Simulation summary

1. Ga-Zn-O in the amorphous phase (Ga:Zn at. ratio 1:5), Zn atom (bonded to 4 O; 2.92 Å from the defect) at an O vacancy holding one H (charge -1; as H on metal; the missing O was bonded to 2 Ga and 1 Zn; nearest metals Ga at 1.6 Å, Zn at 2.0 Å, Ga at 2.9 Å, Zn at 3.0 Å and Zn at 3.3 Å): HSE06 on r2SCAN geometries (remark: such values missed their lab check; a learned potential made the glass; metals trap two of the electrons, and in HSE06 such forms are almost never as stable as charge +1) ⁶⁷Zn quadrupole coupling constant (C_Q) 47.4 MHz